MACE-MPA-0 (machine-learned potential) gives NaLiS3 (Cmc21, #36) (remark: doubtful: the cell and its end members may not have kept one structure) an energy of mixing from Na2S3 and Li2S3 in the Cmc21 structure of -11.75 meV/atom.